{"compound": "SbI5", "space_group": "P-1", "system": "pressure: 6 GPa", "method": "rev-vdW-DF2", "density of states N(E) averaged over approximately EF ± 0.4 eV [states/eV per atom]": 0.659}
{"compound": "YScO3", "space_group": "Pmn21", "method": "LDA", "remark": "doubtful: it includes the strain energy of another functional's geometry", "ΔHf [eV atom⁻¹]": -3.81}
{"compound": "HfO2", "space_group": "Pca2_1", "system": "uniaxial [001] strain of -2.25%, laterally clamped", "method": "HLE16", "electron effective mass [m_0]": 1.56}
{"compound": "SnGaBr5", "space_group": "Immm", "method": "r2SCAN", "mass density [g/cc]": 4.179, "average nearest-neighbour interatomic distance [Å]": 2.577, "unit cell dimension a [Å]": 5.172, "lattice parameter b [Å]": 8.452, "c-axis lattice parameter [Å]": 10.69, "average distance from the Br site to its first coordination shell [Å]": 2.547}